DFT results

At the DFT-r2SCAN level, a (101̄0)-oriented VTaC₂ surface (R3̄m) (thickness t = 4.4 Å) shows a near-Fermi-level density of states (DOS, window half-width ≈ 0.2 eV) of 0.486 states/eV per atom.
According to DFT-PBE, RuCoSi₂ (P2₁) has a near-Fermi-level density of states (DOS, window half-width ≈ 0.2 eV) of 0.415 states/eV per atom, a spin polarization around the Fermi energy of -18.61 % and a maximum local spin moment of 0.735 μ_B.
At the DFT-PBE level, a (100)-oriented ZrCuSiAs surface (P4/nmm) (thickness t = 3.7 Å) shows a near-Fermi-level density of states (DOS, window half-width ≈ 0.2 eV) of 0.555 states/eV per atom.
According to DFT-PBE, a (110)-oriented rock-salt LaSe surface (Fm3̄m) (thickness t = 12.8 Å) has a near-Fermi-level density of states (DOS, window half-width ≈ 0.2 eV) of 0.547 states/eV per atom.
According to DFT-PBE, a (112̄0)-oriented PtAg surface (P6̄m2) (thickness t = 5.6 Å) has a near-Fermi-level density of states (DOS, window half-width ≈ 0.2 eV) of 0.571 states/eV per atom.
According to DFT-PBEsol, a (111) film of Ni (about 10 Å thick) has a near-Fermi-level density of states (DOS, window half-width ≈ 0.2 eV) of 1.722 states/eV per atom, a spin polarization around the Fermi energy of -80.08 % and a maximum local spin moment of 0.708 μ_B.
According to vdW-DF2, the (111) surface of L12 PdAu3 (Pm-3m) (9.5 Å film) (remark: doubtful) has a near-Fermi-level density of states (DOS, window half-width ≈ 0.2 eV) of 0.395 states/eV per atom.
According to DFT-PBE, RuIrNiSi₆ (Imm2) has a near-Fermi-level density of states (DOS, window half-width ≈ 0.2 eV) of 0.352 states/eV per atom.
At the DFT-PBEsol level, the (11-20) surface of Nb2SC MAX phase (P63/mmc) (4.9 Å film) shows a near-Fermi-level density of states (DOS, window half-width ≈ 0.2 eV) of 0.494 states/eV per atom.
At the DFT-PBEsol level, a (100) film of AgCuIn4 (about 10 Å thick) (remark: doubtful) shows a near-Fermi-level density of states (DOS, window half-width ≈ 0.2 eV) of 0.492 states/eV per atom.
At the DFT-r2SCAN level, a (100)-oriented FeCoNi surface (C2/m) (thickness t = 11.9 Å) shows a near-Fermi-level density of states (DOS, window half-width ≈ 0.2 eV) of 0.843 states/eV per atom, a spin polarization around the Fermi energy of -67.85 % and a maximum local spin moment of 2.676 μ_B.
At the DFT-PBE level, the (10-10) surface of NiAs-type SnCu (P63/mmc) (10.6 Å film) shows a near-Fermi-level density of states (DOS, window half-width ≈ 0.2 eV) of 0.457 states/eV per atom.
At the DFT (LDA) level, a sheet of TiS2 (P-3m1) (3 layers) (remark: doubtful) shows a near-Fermi-level density of states (DOS, window half-width ≈ 0.2 eV) of 0.175 states/eV per atom.
According to DFT-PBE, RuNiGeSi (P2₁/m) has a near-Fermi-level density of states (DOS, window half-width ≈ 0.2 eV) of 0.376 states/eV per atom.
According to DFT-PBEsol, the (001) surface of Ag (Fm-3m) (14.2 Å film) has a near-Fermi-level density of states (DOS, window half-width ≈ 0.2 eV) of 0.241 states/eV per atom.
According to rev-vdW-DF2, a (001)-oriented HfZr₂N₃ surface (I4/mmm) (thickness t = 20.6 Å) has a near-Fermi-level density of states (DOS, window half-width ≈ 0.2 eV) of 0.340 states/eV per atom.
According to DFT-PBE, a (101̄0)-oriented Y₂In surface (P6₃/mmc) (thickness t = 13.8 Å) has a near-Fermi-level density of states (DOS, window half-width ≈ 0.2 eV) of 1.002 states/eV per atom.
At the DFT-PBE level, Sn₄P₃ (R3̄m) (remark: doubtful) shows a near-Fermi-level density of states (DOS, window half-width ≈ 0.2 eV) of 0.316 states/eV per atom.
According to DFT-PBE, a (010)-oriented TiMo surface (Cmmm) (thickness t = 11.5 Å) has a near-Fermi-level density of states (DOS, window half-width ≈ 0.2 eV) of 1.116 states/eV per atom.
At the DFT-PBEsol level, a (112̄0)-oriented Sn₂CGe surface (P3m1) (thickness t = 5.9 Å) (remark: doubtful) shows a near-Fermi-level density of states (DOS, window half-width ≈ 0.2 eV) of 0.268 states/eV per atom.
At the DFT-r2SCAN level, a (101)-oriented CuAl2-type CrSb₂ surface (thickness t = 4.3 Å) (remark: doubtful) shows a near-Fermi-level density of states (DOS, window half-width ≈ 0.2 eV) of 0.544 states/eV per atom and a spin polarization around the Fermi energy of 40.87 %.
At the DFT-r2SCAN level, a (100)-oriented NiZnAl₄ surface (I422) (thickness t = 9.1 Å) shows a near-Fermi-level density of states (DOS, window half-width ≈ 0.2 eV) of 0.385 states/eV per atom.
At the DFT-PBEsol level, a (112̄0)-oriented NiCuAl surface (P3m1) (thickness t = 6.6 Å) shows a near-Fermi-level density of states (DOS, window half-width ≈ 0.2 eV) of 0.781 states/eV per atom.
At the DFT-PBE level, a (110) film of FeRh (about 8 Å thick) shows a near-Fermi-level density of states (DOS, window half-width ≈ 0.2 eV) of 0.835 states/eV per atom, a spin polarization around the Fermi energy of -53.62 % and a maximum local spin moment of 3.137 μ_B.